Compound  Space group  Case  Method  Result
SbAs3  R-3m  -  r2SCAN+rVV10  interband ε2 (3 eV) 23; interband ε2 (5 eV) 8.2
Cs4BaV6O18  R3c, #161  -  r2SCAN  nearest neighbours (V–O) 1.63 Å; nearest neighbours (Ba–O) 2.81 Å; nearest neighbours (Cs–O) 3.04 Å
AuGaSe2  P4_2/m, #84  -  r2SCAN+rVV10 shifted to the HSE06 gap  onset of direct absorption at 1 per μm 3.45 eV; calculated onset above band gap 0.66 eV; onset of direct absorption at 10 per μm 3.73 eV; direct absorption at 589 nm 0.00 per μm; efficiency of an ideal solar cell 0.5 μm thick by direct absorption 1.1 %
Rb2Ge4O7  P-3m1, #164  -  r2SCAN  shear modulus 30.5 GPa; Young's modulus 77.3 GPa; Poisson ratio 0.27; density 4.26 g/cm³; hydrostatic bulk modulus 48.4 GPa; universal anisotropy index 1.7
CsAlThTe4  P2_1/m, #11  -  r2SCAN+rVV10  mean Bader basin volume (Cs) 40.1 Å³; mean Bader basin volume (Al) 7.6 Å³; mean Bader basin volume (Th) 24.6 Å³; mean Bader basin volume (Te) 47.8 Å³
Y2Pd4GaSi3  P-4m2, #115  -  r2SCAN  colour CIELAB (L*) 78; colour CIELAB (a*) -1; colour CIELAB (b*) 10; colour CIELAB (C*) 10
Nb6Mn5Fe  Immm, #71  -  r2SCAN  nearest neighbours (Nb–Mn) 2.64 Å; nearest neighbours (Nb–Fe) 2.65 Å
YPt5Sb  P4/mmm, #123  -  HSE06  calculated band gap 0.00 eV
Th6Mn23-type Y6Fe23  -  -  r2SCAN  bulk modulus 117 GPa
Ba3YbRuIrO9  P6_3mc, #186  99Ru Mössbauer effect  r2SCAN  isomer shift against Ru metal (Ru) 0.01 mm/s; quadrupole coupling (Ru) 0.19 mm/s; field gradient Vzz (Ru) 2.42 ×10²¹ V/m²; field gradient's asymmetry (Ru) 0.54
Sr4MgSb3O12  Im-3m, #229  -  r2SCAN  energy of formation -2.41 eV per atom
VNi6Rh2  C2/m, #12  -  r2SCAN  energy of formation -0.12 eV per atom
Mn2PtAuSb2  R3m, #160  -  r2SCAN  states at Fermi level with spin-orbit coupling 0.20 per eV per atom
AlAmTeO6  P-31c, #163  -  r2SCAN  mean electron mass 20.00 electron masses
Y3Zn3Si  Imm2, #44  -  r2SCAN  field gradient Vzz (Si) -1.34 ×10²¹ V/m²; field gradient's asymmetry (Si) 0.41
Mg6AuSn2  Immm, #71  -  r2SCAN  mean Bader charge (Mg) 1.48 e; mean Bader charge (Au) -3.37 e; mean Bader charge (Sn) -2.77 e
Ca2Pt3AgAl4  P-4m2, #115  -  r2SCAN  mean Bader basin volume (Ca) 13.8 Å³; mean Bader basin volume (Pt) 35.5 Å³; mean Bader basin volume (Ag) 24.0 Å³; mean Bader basin volume (Al) 8.2 Å³
LaY2Sn7  Cmmm, #65  -  r2SCAN  nearest neighbours (Sn–Sn) 2.99 Å; nearest neighbours (La–Sn) 3.16 Å; nearest neighbours (Y–Sn) 3.22 Å
BaMo2F8  Immm, #71  -  r2SCAN+U  hole mass (along c) 22 m_e
Sc3Ni6Ga2  Im-3m, #229  -  r2SCAN  wavelength (dip in reflectance) 490 nm; reflectance (dip in reflectance) 57 %
MgIrIn  Fddd, #70  -  r2SCAN  interband ε2 (0.5 eV) 85; interband ε2 (0.75 eV) 35; interband ε2 (1 eV) 27; interband ε2 (1.25 eV) 19; interband ε2 (1.5 eV) 10; interband ε2 (2 eV) 8.8
CsKLi4Sb2  Pmm2  -  r2SCAN + spin-orbit coupling  valence spin splitting 0.00 meV; conduction spin splitting 0.00 meV; conduction spin splitting coefficient α 0.16 eV Å
Hf2ZrC3  Pnma, #62  -  r2SCAN  plasma frequency 3.33 eV; rms Fermi velocity 6.65 ×10⁵ m/s; resistivity times mean free path 31.3 ×10⁻¹⁶ Ω m²; lowest plasma frequency 3.29 eV; highest plasma frequency 3.37 eV; resistivity times mean free path along best axis 30.9 ×10⁻¹⁶ Ω m²
Ti2Se  C2/m  -  r2SCAN  electrons per atom (filled shells, Ti 3d) 3.0; band centre from the Fermi level (filled shells, Ti 3d) -1.52 eV; electrons per atom (filled shells, Se 4p) 4.6; band centre from the Fermi level (filled shells, Se 4p) -4.64 eV
Ni3OF5  P1, #1  -  r2SCAN+U  shear modulus 43.1 GPa; Young's modulus 116 GPa; Poisson ratio 0.34; density 4.81 g/cm³; hydrostatic bulk modulus 121 GPa; universal anisotropy index 3.2
Zr2Au3  I4/mmm, #139  -  r2SCAN  plasma frequency 2.68 eV; rms Fermi velocity 2.90 ×10⁵ m/s; resistivity times mean free path 23.1 ×10⁻¹⁶ Ω m²; lowest plasma frequency 1.84 eV; highest plasma frequency 3.02 eV; resistivity times mean free path along best axis 18.1 ×10⁻¹⁶ Ω m²
Y2B6O10(OH)4·H2O  C2/c  -  r2SCAN+rVV10  nearest neighbours (H–O) 0.99 Å; nearest neighbours (B–O) 1.36 Å; nearest neighbours (Y–O) 2.28 Å
NdSmO2(O2)  Cm, #8  -  r2SCAN  distance to the next valence band 0.46 eV
Y8Cu2S  C2/m, #12  -  r2SCAN  mean Bader basin volume (Y) 25.9 Å³; mean Bader basin volume (Cu) 34.0 Å³; mean Bader basin volume (S) 27.1 Å³
VCr7  I4/mmm, #139  -  r2SCAN  bulk modulus 117 GPa
Y3Pt2Ge4  C2/m, #12  -  r2SCAN  elastic constant (C11) 160 GPa; elastic constant (C12) 79.3 GPa; elastic constant (C13) 70.7 GPa; elastic constant (C22) 204 GPa; elastic constant (C23) 86.3 GPa; elastic constant (C33) 164 GPa
Ti4AuC3  P6_3/mmc, #194  -  r2SCAN  states at the Fermi level 0.42 per eV per atom